ZnN6 (P21/c)
functional: r²SCAN+D3(BJ)
shortest center-to-vertex distance in the Zn coordination polyhedron: 1.976 Å
d_max from Zn to its first coordination shell: 2.034 Å

Cu5Mg (Cmmm)
functional: DFT (PBEsol)
bulk elastic modulus: 128 GPa

MgTiCuZn (F-43m)
functional: DFT (PBEsol)
ΘD (elastic): 426.6 K

Ba2SiS4 (Ama2), on the lattice of Sr2SiS4
functional: HSE06 hybrid DFT
computed Eg (direct): 4.128 eV

InGa2Al3As6 (P3m1), +1.5% biaxial strain in the (0001) plane
functional: HSE06 hybrid DFT
volume: 24 Å³ per atom

HfTi2GeO8 (Cmmm)
functional: SCAN+rVV10
remark: doubtful: it includes the strain energy of another functional's geometry
ΔHf: -3.2 eV atom⁻¹

MgLaPd2Al (I-4m2)
functional: DFT (PBEsol)
density of states within about 0.2 eV of the Fermi energy: 0.564 states/eV per atom
Hill-averaged shear modulus GH: 21.06 GPa
E_VRH: 58.65 GPa
C11: 117.1 GPa
C12: 71.50 GPa
C13: 79.66 GPa

Zn4BeS4Te (R3m)
functional: TASK
computed band-gap energy: 1.7 eV

InBiSe3 (R3m)
functional: HSE06+D3(BJ)
volume: 26 Å³ per atom

AlB2-type lutetium diboride
functional: r2SCAN meta-GGA
remark: doubtful
Γ-point frequency of the computational cell's topmost phonon branch: 722.1 cm⁻¹

SnCdAg2Se4 (I-42m), +1.5% isotropic strain within the (110) plane
functional: DFT (PBEsol)
remark: without LO-TO splitting
highest Γ-point phonon frequency: 218 cm⁻¹

RhSb (P63/mmc)
functional: r2SCAN meta-GGA
density of states within about 0.2 eV of the Fermi energy: 0.450 states/eV per atom
average electron speed at the Fermi level: 7.681 10⁵ m/s

In2V3TiHf2C2 (Fmmm)
functional: SevenNet-0 (machine-learned potential)
bulk elastic modulus: 185 GPa

Sr2Co6AlGa3 (P-6m2)
functional: SevenNet-0 (machine-learned potential)
S-wave velocity of the polycrystalline material: 2.817 km/s
ΘD (elastic): 371.6 K

Al4NP2Bi (P-4m2)
functional: LAK
volume: 20 Å³ per atom

Ni6BSn2 (Fm-3m)
functional: PET-OMat-S (machine-learned potential)
volume: 12 Å³ per atom

half-Heusler HfCoBi (F-43m)
functional: DFT-LDA
volume: 18 Å³ per atom

MnMgC2O6 (R-3)
functional: PBEsol+DMFT
maximum long-time d-shell magnetic moment in the paramagnetic phase: 4.873 μB
largest instantaneous d-electron local moment: 4.886 μB

OsBeSi (I4mm)
functional: DFT (PBEsol)
lowest optical-branch frequency at the BZ center (negative for an imaginary mode): 285.2 cm⁻¹
average ε∞: 15.81
average κL at 300 K: 28.15 W/(m K)
lattice thermal conductivity κ⊥ (normal to c) at 300 K: 28.22 W/(m K)
c-axis κ_lat at 300 K: 28.00 W/(m K)
isotopically pure lattice thermal conductivity κ_pure at 300 K, averaged over x, y and z: 29.20 W/(m K)

SrCuLaSe3 (P21/m)
functional: DFT (PBEsol)
ΘD (elastic): 237.2 K

ZnBa2O2Br2 (C2/m)
functional: HSE06 hybrid DFT
ΔHf: -2.3 eV atom⁻¹

TiSiC2 (P-4m2), -1% axial strain in the [110] direction
functional: PET-MAD-S 1.6 (machine-learned potential)
strain energy per atom: 0.431 meV/atom
uniaxial tensile stress (negative in compression): -1.241 GPa

Ru3Zr5 (P4/mmm), -0.75% axial strain in the [110] direction
functional: r2SCAN meta-GGA
lowest optical-branch frequency at the BZ center (negative for an imaginary mode): 61.05 cm⁻¹

Co2CdO3 (P3m1)
functional: r²SCAN+rVV10
remark: not the ground state
ΔHf: -1.1 eV atom⁻¹